First-principles data

crystal & system & functional & remark & result \\
\hline
hydroxylated (001) surface of monoclinic ZrO$_{2}$ with 7.5 bridging OH groups per nm² & surface O atom (bonded to 2 Zr, and to Ta of the adsorbate; level with the adsorbate-free surface's top heavy atom; one of 2 alike) beside the adsorbed product of the step O-H* + Ta(NMe2)5 → O-Ta(NMe2)4* + HNMe2, surface coverage 0.93 nm⁻² & HSE06 ΔSCF on r2SCAN+rVV10 geometries & its lab check passed, but had no case like this; the product may have lower forms & O 1s core ionization energy (relative to the vacuum level of the surface with no adsorbate, calibrated using one experimental peak) 534.75 eV; O 1s BE shift from the substrate signal -0.30 eV \\
bare Cu(110) surface & O atom (in ClMoO2; bonded to Mo, and to 2 Cu of the surface) of the adsorbed product of the step MoO2Cl2 → MoO2Cl* + Cl*, surface coverage 0.93 nm⁻² & r2SCAN ΔSCF on r2SCAN+rVV10 geometries & its lab check passed, but had no case like this; not fully relaxed in its magnetic state; the product may have lower forms & O 1s core-level binding energy relative to E$_{F}$ (calibrated against one experimental peak) 530.27 eV \\
fully H-terminated diamond(111), one H per top-layer C & O atom (in OH; bonded to H, and to C of the surface) of reacted atomic O (turned into OH (with H from the slab, on C)), surface coverage 1.14 nm⁻² & r2SCAN ΔSCF on r2SCAN+rVV10 geometries & other products may be lower & O 1s core ionization energy (relative to the vacuum level of the surface with no adsorbate, calibrated using one experimental peak) 536.45 eV \\
α-cristobalite SiO2(101) with 4.9 single silanols per nm² & surface O atom (bonded to Si, and to B of the adsorbate; 0.3 Å below the adsorbate-free surface's top heavy atom) beside the adsorbed product of the step O-H* + BBr3 → O-BBr2* + HBr, coverage 0.61 per nm² & PBEsol ΔSCF on r2SCAN+rVV10 geometries & its lab check passed, but had no case like this; the product may have lower forms & O 1s core ionization energy (relative to the vacuum level of the surface with no adsorbate, calibrated using one experimental peak) 538.60 eV; O 1s BE shift from the substrate signal 0.66 eV \\
Ti$_{3}$AlC(001)/a-HfO$_{2}$/Ti$_{3}$AlC(001) MIM structure & O atom (bonded to 1 Ti at 1.95 Å and 3 Hf at 2.03 to 2.70 Å; 2.8 Å from the defect's centre; 1.9 Å into the amorphous HfO2 from the electrode's outer plane) at interstitial N (0.3 Å outside the electrode's outer plane) in a stack & r2SCAN ΔSCF & atoms' shifts narrowly missed their lab check; one small model of the interface; the stack's own moments are left out; the oxide's binding energies are probably too high & Fermi-level-referenced O 1s binding energy (calibrated with one measured line) 531.20 eV \\
Ge(100)-(2×1) with every dimer capped by one OH and one H, the OH groups aligned on one side of the row & surface O atom (bonded to 2 H; donating an H bond to Cl, donating an H bond to O; 0.4 Å below the adsorbate-free surface's top heavy atom) beside reacted HCl (split into Cl (on Ge) and H2O (with OH from the slab, with no bond to the surface)), surface coverage 0.78 nm⁻² & r2SCAN ΔSCF on r2SCAN+rVV10 geometries & other products may be lower & O 1s core ionization energy (relative to the vacuum level of the surface with no adsorbate, calibrated using one experimental peak) 536.81 eV \\
bare bixbyite In2O3(111) & surface O atom (bonded to 3 In, and to C of the adsorbate; 0.1 Å above the adsorbate-free surface's top heavy atom) beside intact adsorbed acetylacetone (enol), coverage 0.56 per nm² & PBEsol ΔSCF on r2SCAN+rVV10 geometries & at best metastable, as a reacted form is lower & O 1s core ionization energy (relative to the vacuum level of the surface with no adsorbate, calibrated using one experimental peak) 536.20 eV; O 1s BE shift from the substrate signal 1.09 eV \\
fluorinated monoclinic HfO2(001), with 7.6 bridging F per nm² & O atom (bonded to C, and to Hf of the surface; accepting an H bond from O) of intact adsorbed hexafluoroacetylacetone (enol), coverage 0.95 per nm² & HSE06 ΔSCF on r2SCAN+rVV10 geometries & its lab check passed, but had no case like this; one of several forms of this termination; the surface is metastable, as it has a lower form; at best metastable, as a reacted form is lower & O 1s core ionization energy (relative to the vacuum level of the surface with no adsorbate, calibrated using one experimental peak) 537.27 eV; O 1s BE shift from the substrate signal 0.79 eV \\
Si(100)-(2×1) with every dimer capped by one OH and one H, the OH groups aligned on one side of the row & O atom (in a molecule with no bond to the surface; bonded to H and C; donating an H bond to O) of intact adsorbed CF3COOH, surface coverage 0.85 nm⁻² & r2SCAN ΔSCF on r2SCAN+rVV10 geometries & the surface is metastable, as it has a lower form; at best metastable, as a reacted form is lower; less sure, as electrons probably drifted into a level that the hole pulls down & O 1s core ionization energy (relative to the vacuum level of the surface with no adsorbate, calibrated using one experimental peak) 538.61 eV \\
bare Co(0001) surface & O atom (bonded to C, and to Co of the surface; one of 2 alike) of intact adsorbed tricarbonyl(1,3-cyclohexadiene)ruthenium, surface coverage 1.19 nm⁻² & PBEsol ΔSCF on r2SCAN+rVV10 geometries & its lab check passed, but had no case like this & O 1s core-level binding energy relative to E$_{F}$ (calibrated against one experimental peak) 530.93 eV \\
bare rutile TiO2(110) & surface O atom (bonded to 2 Ti, and to Zn of the adsorbate; level with the adsorbate-free surface's top heavy atom; one of 2 alike) beside the adsorbed product of the step ZnEt2 → ZnEt* + Et*, coverage 0.87 per nm² & r2SCAN ΔSCF on r2SCAN+rVV10 geometries & its lab check passed, but had no case like this; the product may have lower forms & O 1s core ionization energy (relative to the vacuum level of the surface with no adsorbate, calibrated using one experimental peak) 535.59 eV; O 1s BE shift from the substrate signal -0.47 eV; initial-state term of ΔE$_{B}$(O 1s) relative to the substrate line -0.50 eV; relaxation contribution to the O 1s chemical shift with respect to the substrate peak 0.03 eV \\
(0001) face of beta-Si$_{3}$N$_{4}$ bearing 6.0 NH$_{2}$ and 6.0 NH species per square nanometre & O atom (in C2CoNO3; bonded to C; one of 2 alike) of the adsorbed product of the step Co(CO)3(NO) → Co(CO)2(NO)* + CO, surface coverage 0.67 nm⁻² & PBEsol ΔSCF on r2SCAN+rVV10 geometries & its lab check passed, but had no case like this; the product may have lower forms; less sure, as electrons probably drifted into a level that the hole pulls down & O 1s core ionization energy (relative to the vacuum level of the surface with no adsorbate, calibrated using one experimental peak) 537.27 eV \\
bare Ru(0001) & O atom (bonded to C and Hf, and to Ru of the surface; one of 3 alike) of intact adsorbed Hf(OiPr)4, coverage 0.63 per nm² & RPBE ΔSCF on r2SCAN+rVV10 geometries & its lab check passed, but had no case like this & O 1s core-level binding energy relative to E$_{F}$ (calibrated against one experimental peak) 530.92 eV \\
bare Mo(110) surface & O atom (in Cl3OW; bonded to W, and to Mo of the surface) of reacted WOCl4 (split into Cl3OW (on Mo) and Cl (on Mo)), surface coverage 0.89 nm⁻² & r2SCAN ΔSCF on r2SCAN+rVV10 geometries & its lab check passed, but had no case like this; other products may be lower & O 1s core-level binding energy relative to E$_{F}$ (calibrated against one experimental peak) 530.18 eV \\
hydroxylated hexagonal La$_{2}$O$_{3}$(0001) (10.0 OH/nm²) & surface O atom (bonded to 2 La, and to Hf of the adsorbate; 0.2 Å below the adsorbate-free surface's top heavy atom) beside the adsorbed product of the step O-Hf(NMe2)3* + H2O → O-Hf(NMe2)2(OH)* + HNMe2 (earlier: Hf(NMe2)4 binds at O-H and loses NMe2 as HNMe2), surface coverage 0.83 nm⁻² & HSE06 ΔSCF on r2SCAN+rVV10 geometries & its lab check passed, but had no case like this; one of several forms of this termination; the surface is metastable, as it has a lower form; the product may have lower forms; a little less sure, as it converged slowly & O 1s core ionization energy (relative to the vacuum level of the surface with no adsorbate, calibrated using one experimental peak) 532.34 eV \\
OH-terminated amorphous Al$_{2}$O$_{3}$ (7.2 OH nm⁻²) & surface O atom (bonded to 2 Al; 2.7 Å below the adsorbate-free surface's top heavy atom) beside reacted OH (turned into H2O (with H from the slab, on Al)), surface coverage 0.90 nm⁻² & r2SCAN ΔSCF on r2SCAN+rVV10 geometries & its lab check passed, but had no case like this; one small patch, and a learned potential made the glass; the surface is metastable, as it has a lower form; other products may be lower; less sure, as electrons probably drifted into a level that the hole pulls down; about the mean of a spin-split line & O 1s core ionization energy (relative to the vacuum level of the surface with no adsorbate, calibrated using one experimental peak) 535.58 eV; O 1s BE shift from the substrate signal -0.46 eV; relaxation contribution to the O 1s chemical shift with respect to the substrate peak -1.67 eV \\
clean (110)-oriented InP surface & O atom (bonded to H and O) of intact adsorbed H2O2, surface coverage 0.68 nm⁻² & HSE06 ΔSCF on r2SCAN+rVV10 geometries & its lab check passed, but had no case like this; at best metastable, as a reacted form is lower; less sure, as electrons probably drifted into a level that the hole pulls down & O 1s core ionization energy (relative to the vacuum level of the surface with no adsorbate, calibrated using one experimental peak) 538.14 eV \\
ZnO(10$\bar{1}$0) (wurtzite), hydroxylated, with 3.0 terminal OH/nm², 3.0 bridging OH/nm² and 3.0 H$_{2}$O/nm² & surface O atom (bonded to H and Zn, and to Zn of the adsorbate; accepting an H bond from O; 0.1 Å above the adsorbate-free surface's top heavy atom) beside the adsorbed product of the step O-H* + ZnEt2 → O-ZnEt* + C2H6, surface coverage 0.75 nm⁻² & PBEsol ΔSCF on r2SCAN+rVV10 geometries & its lab check passed, but had no case like this; the product may have lower forms & O 1s core ionization energy (relative to the vacuum level of the surface with no adsorbate, calibrated using one experimental peak) 536.86 eV; O 1s BE shift from the substrate signal 1.81 eV \\
hydroxylated MgO(111), with 13.1 bridging OH per nm² & surface O atom (bonded to 2 H and 3 Mg; donating an H bond to F, donating an H bond to O; 0.2 Å above the adsorbate-free surface's top heavy atom) beside intact adsorbed WF6, coverage 1.09 per nm² & PBEsol ΔSCF on r2SCAN+rVV10 geometries & its lab check passed, but had no case like this; at best metastable, as a reacted form is lower; a bond of the surface opens & O 1s core ionization energy (relative to the vacuum level of the surface with no adsorbate, calibrated using one experimental peak) 536.20 eV; O 1s BE shift from the substrate signal 3.84 eV \\
bare Ti(0001) surface & O atom (in C4MoO4; bonded to C) of reacted Mo(CO)6 (split into C4MoO4 (on Ti), C (on Ti), O (on Ti) and CO (on Ti)), surface coverage 0.84 nm⁻² & PBEsol ΔSCF on r2SCAN+rVV10 geometries & its lab check passed, but had no case like this; other products may be lower; a charge-transfer final state, so the main line may lie higher & O 1s core-level binding energy relative to E$_{F}$ (calibrated against one experimental peak) 532.03 eV \\
amorphous InGaZnO4 with 6.9 OH per nm² & surface O atom (bonded to Ga and In, and to Ta of the adsorbate; 0.4 Å below the adsorbate-free surface's top heavy atom) beside the adsorbed product of the step O-Ta(NtBu)(NEt2)2* + H2O → O-Ta(NtBu)(NEt2)(OH)* + HNEt2 (earlier: Ta(NtBu)(NEt2)3 binds at O-H and loses NEt2 as HNEt2), coverage 0.86 per nm² & r2SCAN ΔSCF on r2SCAN+rVV10 geometries & its lab check passed, but had no case like this; one small patch, and a learned potential made the glass; the surface is metastable, as it has a lower form; the product may have lower forms & O 1s core ionization energy (relative to the vacuum level of the surface with no adsorbate, calibrated using one experimental peak) 535.11 eV; O 1s BE shift from the substrate signal 0.56 eV; initial-state term of ΔE$_{B}$(O 1s) relative to the substrate line 0.35 eV; relaxation contribution to the O 1s chemical shift with respect to the substrate peak 0.21 eV \\
bare Pt(111) surface & O atom (bonded to Ru, and to Pt of the surface; one of 3 alike) of intact adsorbed RuO4, surface coverage 0.94 nm⁻² & PBEsol ΔSCF on r2SCAN+rVV10 geometries & its lab check passed, but had no case like this & O 1s core-level binding energy relative to E$_{F}$ (calibrated against one experimental peak) 530.00 eV \\
adsorbate-free Y$_{2}$O$_{3}$(111) in the bixbyite structure & surface O atom (bonded to 3 Y, and to Mo of the adsorbate; 0.4 Å above the adsorbate-free surface's top heavy atom) beside reacted MoF6 (split into F5Mo (on O and Y) and F (on Y)), surface coverage 0.52 nm⁻² & PBEsol ΔSCF on r2SCAN+rVV10 geometries & its lab check passed, but had no case like this; other products may be lower; less sure, as electrons probably drifted into a level that the hole pulls down & O 1s core ionization energy (relative to the vacuum level of the surface with no adsorbate, calibrated using one experimental peak) 536.50 eV; O 1s BE shift from the substrate signal 2.46 eV \\
clean (10$\bar{1}$0)-oriented GaN surface & O atom (bonded to C, and to Ga of the surface) of intact adsorbed hexafluoroacetylacetone (enol), surface coverage 1.01 nm⁻² & PBEsol ΔSCF on r2SCAN+rVV10 geometries & its lab check passed, but had no case like this; at best metastable, as a reacted form is lower & O 1s core ionization energy (relative to the vacuum level of the surface with no adsorbate, calibrated using one experimental peak) 537.18 eV \\